Simulation summary

When BaRu4Sb12 in Im-3 is calculated with r2SCAN, the Ba-site Vzz is 0.00 ×10²¹ V/m², the Ru-site Vzz is 4.67 ×10²¹ V/m², the Ru-site field-gradient asymmetry parameter is 0.00, the magnitude of the Ru quadrupole coupling constant is 52.0 MHz, the frequency of the uppermost Ru NQR line is 15.6 MHz and the Sb-site Vzz is -18.1 ×10²¹ V/m².